Simulation summary

DD-r2SCAN gives the molybdenum interstitial in monoclinic hafnium oxide in P21/c (spin-polarized, total moment 1 μB at charge state +3 and 2 μB at charge state +2, not the lowest-energy structure but a metastable one at charge state +2) a configuration-coordinate difference ΔQ between the q = +3 and q = +2 equilibrium geometries of 4.97 amu^½ Å and a peak atomic displacement for the +3/+2 charge-state pair of 0.33 Å.